Calculated properties

CoB (space group P-6m2), on the lattice of RuB by DFT (PBEsol) -> lowest optical phonon at the zone centre (negative if imaginary) 341.1 cm⁻¹
CoRh2Pd intermetallic (space group I-4m2) by DFT (PBEsol) -> lowest optical phonon at the zone centre (negative if imaginary) 162.2 cm⁻¹
Ag2HgCl2Br2 (space group C2) by DFT (PBEsol) -> lowest optical phonon at the zone centre (negative if imaginary) 20.57 cm⁻¹
ordered Cd0.8Hg0.2Te (space group R3m) by DFT (r2SCAN) -> lowest optical phonon at the zone centre (negative if imaginary) 18.03 cm⁻¹, mean lattice thermal conductivity at 300 K 1.991 W/(m K), lattice thermal conductivity across the c axis at 300 K 2.213 W/(m K), mean lattice thermal conductivity at 300 K with a single isotope of each element 2.010 W/(m K)
indium aluminum arsenide (In5Al2As7) (space group R3m) by DFT (PBEsol) -> lowest optical phonon at the zone centre (negative if imaginary) 26.00 cm⁻¹, mean lattice thermal conductivity at 300 K 14.39 W/(m K), lattice thermal conductivity across the c axis at 300 K 15.93 W/(m K), lattice thermal conductivity along the c axis at 300 K 11.30 W/(m K), mean lattice thermal conductivity at 300 K with a single isotope of each element 14.40 W/(m K)
Na2SiSO6 (space group R3) by DFT (PBEsol) -> lowest optical phonon at the zone centre (negative if imaginary) 205.9 cm⁻¹, mean electronic relative permittivity 3.008, long-wavelength refractive index (mean over directions) 1.734, birefringence (extraordinary less ordinary index) -0.152
SrPtSeO6 (space group P312) by r2SCAN+D3(BJ)-ATM -> lowest optical phonon at the zone centre (negative if imaginary) 127.8 cm⁻¹, mean electronic relative permittivity 4.305, long-wavelength refractive index (mean over directions) 2.075, birefringence (extraordinary less ordinary index) -0.452
SnGe4S2Te3 (space group Cm) by SevenNet-0 (machine-learned potential) (remark: doubtful: it relaxed to a cell whose proportions differ from the given one's by over 8%) -> lowest optical phonon at the zone centre (negative if imaginary) 36.21 cm⁻¹
Sr2CdPbTe4 (space group P2/m) by PET-OMAD-S (machine-learned potential) -> lowest optical phonon at the zone centre (negative if imaginary) 31.21 cm⁻¹
hafnium indium nitride (Hf2InN) (space group P63/mmc), +2% (11-20) biaxial strain by DFT (PBEsol) -> lowest optical phonon at the zone centre (negative if imaginary) 46.79 cm⁻¹
AgF (silver(I) fluoride) (space group P63/mmc), +2.4% (0001) biaxial strain by hybrid DFT (HSE06) (remark: doubtful: it relaxed to a cell whose proportions differ from the given one's by over 8%) -> lowest optical phonon at the zone centre (negative if imaginary) 58.58 cm⁻¹
PdPt2Al3 intermetallic (space group P4/mmm) by DFT (PBEsol) -> lowest optical phonon at the zone centre (negative if imaginary) 60.33 cm⁻¹
TiAuIn2 (space group P4/mmm), -1.2% uniaxial strain along [001] by PET-OMat-S (machine-learned potential) -> lowest optical phonon at the zone centre (negative if imaginary) 51.59 cm⁻¹
magnesium gold oxide (MgAuO2) (space group C2/m) by MACE-MPA-0 (machine-learned potential) -> lowest optical phonon at the zone centre (negative if imaginary) -115.3 cm⁻¹
Mg3ZrTi2Pd6 intermetallic (space group Immm) by DFT (r2SCAN) -> lowest optical phonon at the zone centre (negative if imaginary) 57.56 cm⁻¹
AuGeAs2 (space group C2/m), +3% biaxial strain in the (100) plane by DFT (PBEsol) -> lowest optical phonon at the zone centre (negative if imaginary) 50.59 cm⁻¹